Simulation summary

According to HSE06 on r2SCAN+rVV10 geometries, Ge-doped rocksalt ZnO with Ge on 2.08% of cation sites and charge-compensating cation vacancies on 2.08% (relaxed lattice parameters and positions (zero stress), one Zn46GeO48 SQS, no configurational averaging) (remark: this method missed its lab check) has a calculated energy band gap (counting any defect levels) of 2.8 eV.
According to r2SCAN, an O atom (bonded to 1 In and 2 Ga; 2.69 Å from the defect) at interstitial H (charge +1; as a hydroxyl; nearest metals Ga at 2.4 Å, Ga at 2.4 Å, Ga at 2.4 Å, In at 2.8 Å and In at 2.9 Å) in In-Ga-O in the amorphous phase (In:Ga at. ratio 2:1) (remark: not checked against measurements; a learned potential made the glass; without the cell's charged background, about 0.2 eV higher per unit of positive charge; with the core hole its sign may differ) has an initial-state chemical shift of the O 1s binding energy from its mean in the defect-free film of -0.09 eV and an initial-state chemical shift of the O 1s XPS binding energy from the same atom's defect-free value of 0.10 eV.
According to RPBE on r2SCAN geometries, Fe diffusion via vacancies in RuTi (Pm-3m) (Ti-substitutional, in a pair with V_Ti, rich limits at Δμi = 0 or zero vacancy formation energy, whichever is reached first, without other compounds) (remark: the same calculation in r2SCAN missed its lab check; an upper bound; diffusion in real samples may be far faster) has a Ru-rich activation energy for diffusion via equilibrium vacancies of 4.48 eV and a Ti-rich activation energy for diffusion via equilibrium vacancies of 5.96 eV.
At the HSE06-D3//r2SCAN+rVV10 level, ZnEt2 adsorbed on bare α-Al2O3(1-102) (non-dissociative adsorption, θ = 0.82 nm⁻²) (remark: not checked against measurements) shows an Ead (negative values indicate attraction to the surface) of -1.79 eV.
According to HISS, the Te–vacancy complex (Te_As–V_Ga) in zinc-blende GaAs (net spin moment: 2 μB for charge 0, 1 μB for charge -1) has a ΔQ (0/-1) of 3.57 amu^½ Å and a maximum ionic displacement between the 0 and -1 charge states of 0.17 angstrom.
According to PBE0-D3(BJ)/SMD//B3LYP-D4, the wet-etch step in which HF in water breaks the V-O bond of the V2O5 cluster model VO(OH)2-OVO(OH)2 (plus 3 explicit H2O, etchant conc. 1 M, route beginning with attachment of the incoming group to the metal) (remark: this method missed its lab check; includes the metal's uptake of water; the metal may hold too few waters; forms with a further bridge, which can be much lower, were left out) has a relative Gibbs energy of the post-reaction complex (25 °C, separated reactants as zero) of 48.8 kJ mol⁻¹.
According to PBEsol ΔSCF on r2SCAN+rVV10 geometries, a C atom (in C9H21O3Ti; bonded to 3 H and C; one of 6 alike) of the adsorbed product of the step Si-H* + Ti(OiPr)4 → Si-Ti(OiPr)3* + iPrOH on (2×1)-reconstructed Si0.5Ge0.5(100) with each dimer atom capped by a single H (surface concentration Γ = 0.82 nm⁻²) (remark: not checked against measurements; one random arrangement of the alloy; the product may have lower forms) has a core-level C 1s binding-energy shift (relative to C bonded to 3 H and C in gaseous Ti(OiPr)4) of -0.32 eV.
At the HSE06 ΔSCF level, a Zn atom (bonded to 3 O at 1.94 to 2.01 Å and 1 N at 2.01 Å; bonded to the added N; 2.3 Å into the amorphous InGaZnO4 from the interface) at N on O's site with added H (charge +6; 0.2 Å into the amorphous InGaZnO4 from the interface) in a stack of model 2 of an amorphous SiO2 film on amorphous InGaZnO4 (remark: atoms' shifts narrowly missed their lab check; one small model of the interface; includes a wider rearrangement of the stack; an unsure alignment) shows a Zn 2p BE shift (reference: mean peak position inside the amorphous InGaZnO4, defect absent) of 1.94 eV.
At the r2SCAN+rVV10 on rev-vdW-DF2 geometries level, an ordered monolayer of the amine C12H27N (R-NH2 → RNH2*, R = dodecyl) on bare ZrN(100) surface (remark: not checked against measurements; a small difference, which magnifies errors) shows a reaction energy ΔEr per molecule inserted into the monolayer (from 3.18 to 3.82 molecules/nm², negative if downhill) of -1.8 eV and a reaction energy ΔEr per molecule inserted into the monolayer (from 3.82 to 4.77 molecules/nm², negative if downhill) of -1.4 eV.
At the rev-vdW-DF2 level, SiH3CH3* → SiH2CH3* + H* on Si-terminated C54-TiSi2(111) with 5.9 I/nm² preadsorbed (1.36 nm² of surface per periodic cell) (remark: the layer has a lower arrangement that the search missed; the layer rearranges into a higher form than its reference, and a lower one may exist) shows a d(Si–H) at the transition state for the bond being cleaved of 2.15 angstrom, a ν_imag of the transition state (magnitude, slab frozen) of 348 cm^-1, a transition-state net Bader charge of the adsorbate of -0.68 e and a ZPE(TS) − ZPE(reactant state) of -0.08 eV.
At the HSE06 on r2SCAN geometries level, an O atom (bonded to 3 In and 1 Zn; 2.87 Å from the defect) at an O vacancy (charge 0; the missing O was bonded to 2 Ga and 1 Zn; nearest metals Ga at 1.3 Å, Zn at 1.9 Å, Ga at 2.7 Å, Zn at 2.8 Å and In at 3.4 Å) in amorphous oxide with a metal composition of In:Ga:Zn = 2:1:2 (remark: such values missed their lab check; a learned potential made the glass; includes a lasting rearrangement of the glass; the sign means little, as η is near 1) shows a ¹⁷O quadrupole coupling constant (C_Q) of 2.22 MHz.
At the LAK on r2SCAN geometries level, a Zn atom (bonded to 5 O; 3.91 Å from the defect) at an O vacancy holding one H (charge -1; as H on metal; the missing O was bonded to 1 Ga and 2 Zn; nearest metals Zn at 1.5 Å, Ga at 1.6 Å, Zn at 1.9 Å, Ga at 3.2 Å and Zn at 3.2 Å) in Ga-Zn-O in the amorphous phase (Ga:Zn at. ratio 1:2) (remark: such values missed their lab check; a learned potential made the glass; metals trap two of the electrons, and in HSE06 such forms are almost never as stable as charge +1) shows a ⁶⁷Zn NQCC (C_Q) of -30.7 MHz.
At the LAK on r2SCAN geometries level, a Zn atom (bonded to 4 O; 3.78 Å from the defect) (the lower in coupling of 2 such) at an O vacancy (charge +2; the missing O was bonded to 1 Ga and 2 Zn; nearest metals Zn at 2.0 Å, Zn at 2.7 Å, Ga at 2.7 Å, Zn at 2.8 Å and Zn at 3.0 Å) in Ga-Zn-O in the amorphous phase (Ga:Zn at. ratio 1:5) (remark: such values missed their lab check; a learned potential made the glass; includes a lasting rearrangement of the glass) shows a ⁶⁷Zn NQCC (C_Q) of -35.1 MHz.
According to PBEsol, Ni2Si (Pnma) (Co2Si-type phase, lattice parameters b < a < c, shear deformation in the (010)[001] system with relaxation of the other stresses) has a shear force per unit deformed area at 1.4% shear strain of 0.89 GPa, a shear force per unit deformed area at 3.5% shear strain of 2.21 GPa, a shear force per unit deformed area at 7% shear strain of 4.10 GPa, a shear force per unit deformed area at 10.5% shear strain of 5.35 GPa, a shear force per unit deformed area at 14% shear strain of 5.82 GPa and a shear force per unit deformed area at 17.5% shear strain of 6.10 GPa.
According to RPBE//r2SCAN+rVV10, the etch step (*N)2(*NH)SiH + H2O(g) → (*N)2SiH(OH)···*NH2 (H2O adding across the Si-N back bond (to *NH)) on (0001) face of beta-Si3N4 carrying 6.0 NH2 and 6.0 NH groups per square nanometer (computational cell spanning 1.50 nm² in the surface plane) (remark: not checked against measurements) has an adsorption energy E_ads before reaction (negative = exothermic) of -0.14 eV.
According to HSE06, a Pd-on-Mg substitution (Pd_Mg) in rock-salt MgO (charge -1, spin 1/2, about D4h symmetry, nucleus: Pd with 6 O at 2.24 to 2.38 Å, part of the defect and with the most spin) has an integrated spin magnetization in the atom's Voronoi volume of 0.781 electrons, an atomic s spin population ρs (PAW sphere) of -0.001 electrons, a net p-electron spin within the atom's projector augmented-wave sphere of -0.002 electrons and an integrated d spin density inside the atomic PAW sphere of 0.777 electrons.
At the PBEsol on HSE06 geometries level, the Al–F complex (Al_Ti–F_O) in anatase TiO2 (I41/amd) (charge +1, spin 1/2, about C1 symmetry, nucleus: Ti with 6 O at 1.88 to 2.28 Å, 2.28 Å from the atom with the most spin) (remark: a lower, rearranged state exists) shows an isotropic HFCC of titanium-47 of 1.59 MHz, a ⁴⁷Ti anisotropic hyperfine coupling b (A∥ = a + 2b) of -0.06 MHz, a CQ(⁴⁷Ti) of 22.7 MHz and an integrated spin magnetization in the atom's Voronoi volume of -0.011 electrons.
According to all-electron r2SCAN ΔSCF on r2SCAN+rVV10 geometries, an N atom (bonded to 2 C) of gaseous N-methylmethanimine (MeNCH2) (molecule in vacuo) has a N 1s binding energy shift relative to N bonded to 3 H in gas-phase NH3 of -0.34 eV.
According to optB88-vdW//rev-vdW-DF2, the reaction Rh(acac)(cod)* → Rh(acac)* + cod* on Rh(111) precovered with 5.7 NH per nm² (1.57 nm² cell, acac: acetylacetonate, cod: 1,5-cyclooctadiene) (remark: the same calculation in rev-vdW-DF2 missed its lab check on clean surfaces' barriers; the clean surface's value is doubtful; only an estimate, as no saddle converged; it binds differently on the clean surface) has a transition-state destabilisation relative to the clean surface, both energies referenced to the gas (positive = less stable) of 1.42 eV.
According to r2SCAN, the O–vacancy complex (O_As–V_Al) in zinc-blende AlAs (charge -2, C3v symmetry, local vibrational mode: the highest of 4, 2-fold degenerate) has a fractional contribution of the defect's oxygen atom to the kinetic energy of the mode of 0.74, a highest single-atom kinetic energy fraction of the mode among 3 Al neighbors at 1.93 Å from the defect O atom of 0.07, a fraction of the mode's kinetic energy on an Al atom 1.93 Å from the defect's O (2nd largest fraction among 3 such atoms) of 0.07 and a mode kinetic energy fraction on Al at 1.93 Å from the defect O atom (3rd highest value among 3 such neighbors) of 0.07.
According to r2SCAN+rVV10, the reaction OH* + tBuOH → OtBu* + H2O (surface group's replacement) on hydroxylated m-HfO2(-111) slab carrying 2.3 terminal OH and 2.3 bridging OH groups per square nanometre (calculated in a cell of 1.31 square nanometers) (remark: charges from the smooth valence density) has a net Bader charge of the reacting H at the TS of 0.66 e.
According to r2SCAN, a Ga atom (with a share of the trapped electrons; neighbours O at 1.86, 1.88 and 1.92 Å; nearest metal Ga at 2.59 Å; 1.59 Å from the defect) at an O vacancy (charge 0; the missing O was bonded to 3 Ga; nearest metals Ga at 1.4 Å, Ga at 1.6 Å, Ga at 2.8 Å, Ga at 3.2 Å and Ga at 3.4 Å) in In-Ga-O in the amorphous phase (In:Ga at. ratio 1:5) (remark: a learned potential made the glass) has a change in atomic-sphere s occupancy Δns (same atom, with the defect minus without) of 0.07.
At the HSE06-D3(BJ)//r2SCAN+rVV10 level, the etch step (*Ge)3Ge(NH2) + H2O(g) → (*Ge)2Ge(NH2)(OH) + *GeH (H2O breaking the Ge-Ge back bond) on Ge(111), with one H on each top Ge atom (1.25 nm² cell) (remark: r2SCAN+rVV10 missed its lab check on barriers) shows an Ea (from the adsorbed state) of 2.29 eV, a TS energy relative to isolated reactants of 1.95 eV and a back-reaction barrier of 1.05 eV.
According to r2SCAN molecular dynamics, a recoiling O atom in InGaZnO4 (layered, Ga/Zn-ordered structure, axes b < a < c, bonded to 3 In and 1 Zn, 182-atom cell at 0 K, kicked along [0.54 -0.85 1], 38° from pointing at a bonded neighbour, on a line that passes 0.7 Å from the O atom 4.7 Å ahead, one trajectory after a recoil of 18.8 eV) (remark: may be off, as a trajectory didn't conserve energy well) has a recoil atom displacement after 314.1 fs of 3.61 angstrom and a recoil atom displacement after 467.85 fs of 3.39 angstrom.